Simulation summary

| Compound | Space group | System | Functional | Strain energy per atom [meV/atom] | ⟨σ∥⟩ (tension positive) [GPa] |
|---|---|---|---|---|---|
| 2H-WSe2 | - | biaxially strained by -3% in the (0001) plane | PET-OMAD-S+D3(BJ) (machine-learned potential) | 28.59 | -8.405 |
| Li2CuSb | F-43m, cubic | biaxially strained by +2% in the (001) plane | PET-MAD-S 1.6+D3(BJ) (machine-learned potential) | 2.554 | 1.365 |